First-principles data

formula & theory & V/N [Å³ per atom] \\
\hline
perovskite rubidium manganese trifluoride & PBEsol & 14.9 \\